Computed values

According to PBEsol+DMFT, the (10-10) surface of Co₂Pd (P-62m) (7.8-Å-thick slab) has a largest lasting moment of a d shell in the paramagnet of 1.744 μB, a largest instantaneous moment of a d shell of 1.940 μB and a mass enhancement of the quasiparticles of 4.279.
According to PET-OMat-S (machine-learned potential), Pb substituting for Bi in Ga3Bi (P63/mmc) (1 in 6) has a substitution energy of -0.01 eV.
According to r²SCAN, Ag2AuIn (Imm2) has an energy of mixing from Ag3In and Au3In in the I4/mmm structure of -46.43 meV/atom.
According to GGA-PBEsol, a (010) film of Sc5HfZn6 (about 14 Å thick ({110} on the underlying cubic axes)) has a density of states within about 0.2 eV of the Fermi level of 1.098 states/eV per atom.